[PET-OMAD-S (machine-learned potential)] InScAlN3 [Cm] (remark: without LO-TO splitting): highest phonon wavenumber at q = 0 (without LO–TO splitting) = 711 cm^-1
[GGA-PBE] PbCsClI2 [Pmmm, No. 47] (remark: without LO-TO splitting): highest phonon wavenumber at q = 0 (without LO–TO splitting) = 89 cm^-1
[PET-OMat-S (machine-learned potential)] Mo3TiN4 [P-6m2, No. 187]: softest optical mode frequency at q = 0 (negative if unstable) = 117.3 cm^-1
[SevenNet-0 (machine-learned potential)] CoWGe [P-62m, No. 189]: E_form = -0.09 eV/atom